[r²SCAN+rVV10] Eu-substituted m-phase ZrO2 (P21/c) with a Eu cation fraction of 12.5% and a compensating O-vacancy fraction of 3.12%, stress-free, Zr28Eu4O62 SQS supercell, one configuration (remark: not checked against measurements; a more distorted form of the stress-free polar phase is lower): energy relative to the polar o-phase (Pca2_1) = -23.5 meV per formula unit